Crystal  System  Functional  Shortest W-O distance (center to ligand) [Å]  Longest W-O distance (center to ligand) [Å]  W-Cl distance (center to ligand) [Å]  Smallest Cl-W-Cl angle [degrees]  Largest Cl-W-Cl angle [degrees]  Smallest Cl-W-O angle [degrees]
gaseous WOCl4(thf)  name: tetrachlorooxo(tetrahydrofuran)tungsten  ωB97X-D3(BJ)  1.664  2.348  2.306  89  164  82